First-principles data

According to r²SCAN molecular dynamics, a recoil event initiated on the oxygen sublattice of IGZO (layered, Ga/Zn-ordered structure, axes b < a < c, bonded to 3 In and 1 Zn, 182-atom cell at 0 K, kicked along [0.54 -0.85 1], 38° from pointing at a bonded neighbour, on a line that passes 0.7 Å from the O atom 4.7 Å ahead) (remark: may be off, as a trajectory didn't conserve energy well) has a greatest kinetic energy of any other atom (after a recoil of 18.8 eV) of 1.4 eV.